TiRu₅Si₄(1 1 0) surface [#123], 8.3 Å thick layer; DFT (r2SCAN); average DOS within approximately ±0.2 eV of the Fermi level: 0.391 states/eV per atom
LaCoPdP₂(1 1 0) surface [#129], 6.2 Å thick layer; DFT-PBEsol; average DOS within approximately ±0.2 eV of the Fermi level: 0.713 states/eV per atom